DFT results

Mg-substituted wurtzite BeO (41.7% cation-site substitution) (stress-free, one quasi-random Be28Mg20O48 cell, uniform polarization reversal through the layered hexagonal structure) was studied in HSE06 on r2SCAN+rVV10 geometries (remark: not checked against measurements), where its switching barrier equals 164.3 meV per formula unit.
Within r2SCAN meta-GGA, polar orthorhombic (Pca21) Hf0.5Zr0.5O2 with N on 3.12% of the anion sites and compensating vacancies on 1.56% of the O sites ((111) film at +2% biaxial strain, one quasi-random Hf16Zr16O61N2 cell, lowest unconstrained path found for polarization reversal in 32 formula units) (remark: not checked against measurements) is found to have a switching barrier of 29.5 meV per formula unit.
cation-codoped polar orthorhombic HfO₂ containing Ca (6.25% of cation sites) and W (6.25% of cation sites) (stress-free, one quasi-random Hf28Ca2W2O64 cell, uniform polarization reversal through the tetragonal structure) was studied in DFT (PBEsol) (remark: not checked against measurements), where its switching barrier equals 46.5 meV per formula unit, its energy of the reversed state relative to the start, with the dopants left in place equals -8.6 meV per formula unit and its spontaneous polarization (half the charge switched along c) equals 53.5 μC/cm².
Within DFT-LDA, cation-codoped polar orthorhombic ZrO₂ containing Si (3.12% of cation sites) and Ti (3.12% of cation sites) (stress-free, one quasi-random Zr30SiTiO64 cell, lowest unconstrained path found for polarization reversal in 32 formula units) (remark: not checked against measurements; the polar phase is strongly distorted) is found to have a switching barrier of 0.2 meV per formula unit.
Within DFT-LDA, polar orthorhombic (Pca21) HfO2 with Sr on 6.25% of the cation sites and Mo on 6.25% of the cation sites (stress-free, one quasi-random Hf28Sr2Mo2O64 cell, uniform polarization reversal with the polar and spacer layers swapping roles) (remark: not checked against measurements) is found to have a switching barrier of 40.9 meV per formula unit, an energy of the reversed state relative to the start, with the dopants left in place of -5.8 meV per formula unit and a spontaneous polarization (half the charge switched along c) of 55.9 μC/cm².
polar orthorhombic (Pca21) ZrO2 with La on 6.25% of the cation sites and compensating vacancies on 1.56% of the O sites ((111) film at 0% biaxial strain, one quasi-random Zr30La2O63 cell, uniform polarization reversal through the tetragonal structure) was studied in DFT (PBEsol) (remark: not checked against measurements), where its switching barrier equals 44.9 meV per formula unit, its energy of the reversed state relative to the start, with the dopants left in place equals 36.1 meV per formula unit and its spontaneous polarization (half the charge switched along c) equals 46.6 μC/cm².
HfO₂:Nd (Pca2₁, 6.25% cation-site substitution, 1.56% of O sites vacant for charge balance) ((111) film at -2% biaxial strain, one quasi-random Hf30Nd2O63 cell, uniform polarization reversal with the polar and spacer layers swapping roles) was studied in DFT-LDA (remark: not checked against measurements), where its switching barrier equals 56.9 meV per formula unit, its energy of the reversed state relative to the start, with the dopants left in place equals 25.5 meV per formula unit and its spontaneous polarization (half the charge switched along c) equals 54.2 μC/cm².
Within DFT-LDA, HfO₂ in the polar orthorhombic Pca2_1 structure with Mg replacing 3.12% of the cations and O vacancies on 1.56% (compensating) and 1.56% (uncompensated) of the O sites (stress-free, one quasi-random Hf31MgO62 cell, uniform polarization reversal with oxygen crossing the cation planes, through Pbcm) (remark: not checked against measurements) is found to have a switching barrier of 153.0 meV per formula unit, an energy of the reversed state relative to the start, with the dopants left in place of 9.8 meV per formula unit and a spontaneous polarization (half the charge switched along c) of 66.2 μC/cm².